- Sr3Ta4O12 (Im-3): PBEsol with spin–orbit coupling unscreened plasma frequency 3.7 eV, rms electron speed at E_F 0.63 ×10⁶ m/s, Fermi-level density of states g(E_F) summed over spin 0.18 per eV per atom, λ 0.21, λ_tr 0.24, λ_tr-weighted median phonon energy 40 meV
- InCuY (P6̄2m): r2SCAN meta-GGA plasma energy ħω_p along a 2.5 eV, Drude plasma energy ħω_p in the c direction 5.5 eV